Calculated properties

crystal & system & method & remark & D_0 [eV] \\
\hline
gas-phase dissociation GeH3(OtBu) → GeH2(OtBu) + H & - & CCSD(T)//ωB97X-D3(BJ) & not checked against measurements & 3.54 \\
gas-phase dissociation SeCl(OSiMe3) → SeCl + OSiMe3 & - & B2GP-PLYP-D3(BJ)//ωB97X-D3(BJ) & not checked against measurements & 2.91 \\
isolated W(CO)5(py) complex splitting into W(CO)5 and pyridine & py: pyridine & PBE0-D3(BJ)//ωB97X-D3(BJ) & not checked against measurements & 1.66 \\
gas-phase dissociation LaEt3 → LaEt2 + C2H5 & - & r2SCAN-D4//ωB97X-D3(BJ) & not checked against measurements & 2.48 \\
gas-phase dissociation CuCp(C2H4) → CuCp + C2H4 & - & CCSD(T)//ωB97X-D3(BJ) & not checked against measurements & 1.93 \\
gas-phase dissociation W(CO)4(NMe3) → W(CO)3(NMe3) + CO & - & r2SCAN-D4//ωB97X-D3(BJ) & not checked against measurements & 2.01 \\
gas-phase dissociation Hf(NMe2)3(OAc) → Hf(NMe2)2(OAc) + NMe2 & - & r2SCAN-D4//ωB97X-D3(BJ) & not checked against measurements & 3.93 \\
the gas-phase dissociation AlCl2(hmds) → AlCl(hmds) + Cl & hmds: bis(trimethylsilyl)amido & PBE0-D3(BJ)//ωB97X-D3(BJ) & not checked against measurements & 5.05 \\